When the elementary step *Al(acac) → *Al + *acac over Mo(111) (acac: acetylacetonate) is calculated with optB88-vdW//rev-vdW-DF2 (remark: this method puts whole depositions too far uphill), the surface reaction energy ΔE, each adsorbate in its own cell is -0.08 eV.

We ran rev-vdW-DF2//r2SCAN+rVV10 on the reaction Mo(PhEt)2 → Mo(PhEt)* + PhEt (Mo(PhEt)2 = bis(ethylbenzene)molybdenum) on methyl-functionalized amorphous SiO<sub>2</sub> (model of SiOCH) with 2.8 Si-CH<sub>3</sub>/nm² and 1.4 OH/nm² (simulation cell cross-section 1.45 nm²) (remark: not checked against measurements; one patch of a glass that a learned potential made; the slab may have a lower form) and found that its reaction energy with the products still adsorbed, referenced to the separated reactants is 1.61 eV, its overall reaction energy, separated reactants to separated products is 2.24 eV and its energy required to desorb the gaseous product is 0.63 eV.

We ran HSE06-D3(BJ)//r2SCAN+rVV10 on the reaction Cl* + H* → HCl(g) (recombinative desorption) at an adatom and the nearest rest atom (Si-Cl and Ge-H) on otherwise clean Si(111)-2×2 with adatoms (periodic surface cell, 1.54 nm²) (remark: not checked against measurements) and found that its ΔE<sub>rxn</sub> (separated products) is 2.30 eV, its energy change of reaction up to the adsorbed products is 1.93 eV and its energy of desorption of the gaseous product is 0.37 eV.

We ran optB88-vdW//rev-vdW-DF2 on the reaction Ru(MeCp)* + H* → Ru* + MeCpH* on Ru(0001) (MeCpH: 1-methylcyclopentadiene) (remark: this method puts whole depositions too far uphill) and found that its surface reaction energy ΔE, each adsorbate in its own cell is 0.76 eV.

We ran r2SCAN+rVV10 on the reaction B-O + H2O → B-OH + H-O of one molecule with one B-O bond in borosilicate glass with four B to 15 Si (modelled as Si30B8O72) (at one 1.37 Å bond picked as typical, with the attacked B bonded to 3 O, and the leaving O to 1 B and 1 Si at an angle of 130° to the bond) (remark: this method missed its lab check on reaction energies; the glass is a bond-switching model) and found that its energy change on reaction, starting from the free gas and the gas-free glass (negative when favoured) is -0.37 eV.

When the step in which adsorbed CH<sub>3</sub>NC(CH<sub>3</sub>)NCH and adsorbed O react to give adsorbed CH<sub>3</sub>NC(CH<sub>3</sub>)NC and adsorbed OH on Rh(111) is calculated with optB88-vdW//rev-vdW-DF2 (remark: not checked against measurements), the surface reaction energy ΔE, each adsorbate in its own cell is 0.05 eV.

When the reaction O-H* + MoCl5 → O-MoCl4* + HCl at a full inhibitor layer of (dimethylamino)trimethylsilane (bound by SiMe3(NMe2) + H* → SiC3H9* + C2H7N; 2.0 per nm²), less one molecule per cell, on OH/NH-covered β-Si<sub>3</sub>N<sub>4</sub>(0001), with 6.0 OH nm⁻² and 6.0 NH nm⁻² (simulation cell cross-section 1.50 nm²) is calculated with HSE06-D3(BJ)//r2SCAN+rVV10 (remark: not checked against measurements; the slab has a lower form), the reaction energy with the products still adsorbed, referenced to the separated reactants is -1.13 eV and the overall reaction energy, separated reactants to separated products is -0.91 eV.

When the conversion of cyclo[C(CH<sub>2</sub>CH<sub>3</sub>)(SiI)CHCHCHCH](ads) to EtCp(ads) and SiI(ads) on δ-Ni<sub>2</sub>Si(100) terminated by nickel (cell setting b < a < c) is calculated with r2SCAN+rVV10//rev-vdW-DF2 (remark: not checked against measurements; a bond is so stretched that an adsorbate may be little more than its pieces), the surface reaction energy ΔE, each adsorbate in its own cell is -0.41 eV.

When the reaction SiI* → I* + Si* on Si-terminated C49-TiSi2(021) (axes a < c < b) is calculated with RPBE//rev-vdW-DF2 (remark: not checked against measurements), the surface reaction energy ΔE, each adsorbate in its own cell is -0.04 eV.

When the reaction O-H* + HfCl4 → O-HfCl3* + HCl at a full inhibitor layer of acetic acid (bound by AcOH + OH* → C2H3O2* + H2O; 6.7 per nm²), less one molecule per cell, on a-HfO<sub>2</sub> (6.7 OH/nm²) (simulation cell cross-section 1.19 nm²) is calculated with r2SCAN+rVV10 (remark: not checked against measurements; one patch of a glass that a learned potential made), the overall reaction energy, separated reactants to separated products is -1.11 eV.

When the reaction MeSH → SMe* + H* (by S-H scission, on the surface's metal atoms; MeSH = methanethiol) on clean TiN (100) facet (simulation cell cross-section 1.16 nm²) is calculated with optB88-vdW//r2SCAN+rVV10 (remark: not checked against measurements), the reaction energy with the products still adsorbed, referenced to the separated reactants is -1.06 eV.

We ran r2SCAN+rVV10 on the reaction BH3(g) → BH2* + H* (dissociative adsorption) at two bonded surface atoms (bare Si and bare Si) on otherwise hydrogen-terminated Si(110) surface (periodic surface cell, 1.25 nm²) (remark: not checked against measurements) and found that its reaction energy relative to the separated reactants is -2.23 eV.

We ran rev-vdW-DF2 on r2SCAN+rVV10 geometries on the reaction Si-C + HBr → Si-Br + H-C of one molecule with one Si-C bond in amorphous SiBCN with 8% H (modelled as Si28B24N54C8H10) (mean over 2 typical bonds) (remark: the same calculation in r2SCAN+rVV10 missed its lab check on reaction energies; the glass is a bond-switching model; this glass's gap and easiest reactions may be those of defects; many such bonds gave no path) and found that its energy change on reaction, starting from the free gas and the gas-free glass (negative when favoured) is -0.87 eV.

We ran HSE06-D3(BJ)//r2SCAN+rVV10 on the reaction Mo(cht)(CO)3 → Mo(cht)(CO)2* + CO (Mo(cht)(CO)3 = tricarbonyl(cycloheptatriene)molybdenum) on Cu2O(100) with 5.6 bridging OH per nm² (a model of copper's native oxide) (1.43 nm² cell) (remark: not checked against measurements) and found that its reaction energy with the products still adsorbed, referenced to the separated reactants is -0.08 eV, its overall reaction energy, separated reactants to separated products is 0.07 eV and its energy required to desorb the gaseous product is 0.15 eV.

We ran optB88-vdW//rev-vdW-DF2 on CCHC* → CHC* + C* on Ir(111) (remark: not checked against measurements) and found that its surface reaction energy ΔE, each adsorbate in its own cell is 0.11 eV.

When the elementary step Si<sub>3</sub>H<sub>8</sub>(ads) + F(ads) → SiH<sub>3</sub>SiH<sub>2</sub>SiH<sub>2</sub>(ads) + HF(ads) on CsCl-type RuSi(110) with Ru/Si termination is calculated with RPBE//rev-vdW-DF2 (remark: not checked against measurements; an adsorbate has partly split), the surface reaction energy ΔE, each adsorbate in its own cell is 0.82 eV.

We ran optB88-vdW//rev-vdW-DF2 on the elementary step Al(CH<sub>3</sub>CH(CH<sub>2</sub>)CH<sub>3</sub>)(Cp)* → Al(Cp)* + CH<sub>3</sub>CH(CH<sub>2</sub>)CH<sub>3</sub>* on the Al/Ir termination of IrAl(110) (remark: this method puts whole depositions too far uphill) and found that its surface reaction energy ΔE, each adsorbate in its own cell is 0.19 eV.

We ran r2SCAN+rVV10 on the etch step (*NH)(*O)SiF2 + HF(g) + H2O(g) → (*O)SiF3···*NH2 + H2O(g) (HF adding across the Si-N back bond, with H2O as the proton's relay; once the site has reacted with 1 HF) on amorphous Si<sub>2</sub>N<sub>2</sub>O surface with 1.7 NH<sub>2</sub>/nm², 3.4 OH/nm² and 3.4 NH/nm² (initial-state bond distances at the Si site: 1.58 and 1.60 Å to F, 1.62 Å to O, 1.68 Å to N, surface cell of 1.18 nm²) (remark: not checked against measurements; its edge-sharing tetrahedra may be unusually reactive; one patch of a glass that a learned potential made; one site of one small amorphous model; other bonds change too; the surface is metastable, as it has a lower form) and found that its overall reaction energy (isolated reactants to isolated products) is -0.83 eV, its reaction energy before product desorption (relative to isolated reactants) is -1.45 eV and its desorption energy E<sub>des</sub> of the volatile product is 0.62 eV.

When the reaction Mo(NH3)F2* → Mo(NH2)(HF)F* on Mo/N-terminated β-Mo2N(001) is calculated with RPBE//rev-vdW-DF2 (remark: this method puts whole depositions too far uphill), the surface reaction energy ΔE, each adsorbate in its own cell is 0.94 eV.

We ran r2SCAN+rVV10//rev-vdW-DF2 on SiClI<sub>2</sub>(a) → SiClI(a) + I(a) on CoSi(100)-Co/Si (remark: not checked against measurements; the slab's lower magnetic state isn't used) and found that its surface reaction energy ΔE, each adsorbate in its own cell is -0.17 eV.

When dissociation of adsorbed CHNH into CNH* and H* on Al-terminated RuAl(100) is calculated with optB88-vdW//rev-vdW-DF2 (remark: not checked against measurements), the surface reaction energy ΔE, each adsorbate in its own cell is 0.68 eV.

When the reaction Si-O + NH3 → Si-NH2 + H-O of one molecule with one Si-O bond in organosilicate glass (SiCOH) with CH3/Si = 2/3 (Si<sub>27</sub>C<sub>18</sub>O<sub>45</sub>H<sub>54</sub> model) (a single typical 1.61 Å bond between the attacked Si (bound to 4 O) and the leaving O (bound to 2 Si, bond angle 145°)) is calculated with r2SCAN+rVV10 (remark: this method missed its lab check on reaction energies; the glass is a bond-switching model), the energy change on reaction, starting from the free gas and the gas-free glass (negative when favoured) is 0.63 eV.

When the reaction Cl* + H* → HCl(g) (recombinative desorption) at the two atoms of one dimer (In-Cl and P-H) on otherwise adsorbate-free InP(001) in the 2×4 mixed-dimer structure (periodic surface cell, 2.77 nm²) is calculated with RPBE//r2SCAN+rVV10 (remark: not checked against measurements), the ΔE<sub>rxn</sub> (separated products) is 1.20 eV.

We ran rev-vdW-DF2//r2SCAN+rVV10 on the reaction CH3* + H* → CH4(g) (recombinative desorption) at two neighbouring atoms of a step's edge (Si-CH3 and Si-H) on stepped (000-1) surface of 4H-SiC (bilayer step height), all other surface sites capped by H (periodic surface cell, 2.62 nm²) (remark: not checked against measurements; a state with two lone dangling bonds may have a lower, spin-polarized form; a structure isn't fully relaxed; its electronic state is in doubt) and found that its ΔE<sub>rxn</sub> (separated products) is 2.72 eV, its energy change of reaction up to the adsorbed products is 2.57 eV and its energy of desorption of the gaseous product is 0.16 eV.

When the surface reaction Al(acac)Cl2(ads) → AlCl2(ads) + acac(ads) on RhAl(110) with Al/Rh termination (acac: acetylacetonate) is calculated with rev-vdW-DF2 (remark: this method puts whole depositions too far uphill), the surface reaction energy ΔE, each adsorbate in its own cell is 0.72 eV.

When CH<sub>3</sub>CH(a) → CH<sub>3</sub>(a) + CH(a), NiAl(110), Al/Ni termination is calculated with optB88-vdW//rev-vdW-DF2 (remark: not checked against measurements), the surface reaction energy ΔE, each adsorbate in its own cell is 0.09 eV.

We ran r2SCAN+rVV10 on the reaction aniline → NHPh* + H* (by N-H scission) on hydroxylated m-ZrO<sub>2</sub>(-111) with 4.5 bridging OH/nm² (simulation cell cross-section 1.33 nm²) (remark: not checked against measurements) and found that its reaction energy with the products still adsorbed, referenced to the separated reactants is -0.79 eV.

When the reaction Si2H6* → SiH3SiH2* + H* on Si-terminated NiSi2(111) is calculated with RPBE//rev-vdW-DF2 (remark: not checked against measurements), the surface reaction energy ΔE, each adsorbate in its own cell is -0.68 eV.

We ran r2SCAN+rVV10 on the reaction C2H3O2* + H2 → AcOH + H* at a full inhibitor layer of acetic acid (bound by AcOH + OH* → C2H3O2* + H2O; 5.7 per nm²) on wurtzite CoO(0001) with 5.7 bridging OH per nm² (a model of cobalt's native oxide) (1.40 nm² cell) (remark: this method missed its lab check on layers' densities and losses) and found that its reaction energy with the products still adsorbed, referenced to the separated reactants is 0.57 eV, its overall reaction energy, separated reactants to separated products is 2.08 eV and its energy required to desorb the gaseous product is 1.51 eV.

When the reaction Hacac → C5H7O2* + H* (by C-H scission; Hacac = acetylacetone (enol)) on amorphous RuO<sub>2</sub> film on Ru(0001) bearing 3.8 OH/nm² (model of the native oxide on Ru) (simulation cell cross-section 1.57 nm²) is calculated with RPBE//r2SCAN+rVV10 (remark: not checked against measurements; its electronic state is in doubt; one patch of a glass that a learned potential made), the reaction energy with the products still adsorbed, referenced to the separated reactants is 1.05 eV.

We ran optB88-vdW//rev-vdW-DF2 on dissociation of adsorbed CH<sub>3</sub>OH into CH<sub>2</sub>OH* and H* on Si-terminated TaSi<sub>2</sub>(10-12) (remark: not checked against measurements) and found that its surface reaction energy ΔE, each adsorbate in its own cell is -0.29 eV.

When the reaction Cl(g) + H* → HCl(g) (abstraction by a radical) at a surface Si atom at a step's edge on H-terminated Si(001)-(2×1) stepped surface whose SB step edges are not rebonded (periodic surface cell, 4.73 nm²) is calculated with r2SCAN+rVV10 (remark: not checked against measurements; other bonds change too), the reaction energy ΔE, separated reactants → separated products is -1.13 eV, the energy of the adsorbed products relative to the separated reactants, before desorption is -1.37 eV and the energy of desorption of the gaseous product is 0.24 eV.